Formula; Space group; System; Theory; V/N [Å³ per atom]
Sn6AuNi5; R-3, rhombohedral; 4 GPa; r²SCAN+rVV10+SOC; 17.1